Simulation summary

Compound & Space group & Functional & Remark & Formation energy referenced to the Cmcm phases of CdAgPO$_4$ and CdAgAsO$_4$ [meV per atom] \\
\hline
orthorhombic Ag$_2$AsCd$_2$O$_8$P & Amm2, #38 & DFT-r2SCAN & doubtful: it includes the strain energy of another functional's geometry & 5.029 \\